Cu monomer at a close-packed step on Ag(100) by r2SCAN+rVV10 → distance to the nearest Ag atom (at the step's foot) 2.54 Å, Bader charge (at the step's foot) 0.05 e, magnitude of its Hirshfeld spin moment (at the step's foot) 0.00 μB
a single Mo adatom on two layers of pseudomorphic Ag on Ru(0001) by r2SCAN+rVV10 (remark: a lower site may have been missed; the added element's arrangement is assumed) → distance to the nearest Ag atom (at the easiest hop's saddle) 2.76 Å, height above the clean surface's outermost atom (at the easiest hop's saddle) 2.25 Å, Bader charge (at the easiest hop's saddle) 0.43 e, magnitude of its Hirshfeld spin moment (at the easiest hop's saddle) 4.52 μB
a single W adatom on one layer of pseudomorphic Ag on Pt(111) by PBEsol (remark: the added element's arrangement is assumed) → distance to the nearest Ag atom (at its lowest site) 2.67 Å, height above the clean surface's outermost atom (at its lowest site) 2.08 Å, Bader charge (at its lowest site) 0.38 e, magnitude of its Hirshfeld spin moment (at its lowest site) 3.81 μB, energy in the hcp hollow less that in the fcc hollow 0.037 eV
single Mo adatom on W(110) covered by one pseudomorphic Ag layer by r2SCAN+rVV10 (remark: the clean slab's structure differs between functionals; the added element's arrangement is assumed) → distance to the nearest Ag atom (at its lowest site) 2.77 Å, height above the clean surface's outermost atom (at its lowest site) 2.13 Å, Bader charge (at its lowest site) 0.39 e, magnitude of its Hirshfeld spin moment (at its lowest site) 4.40 μB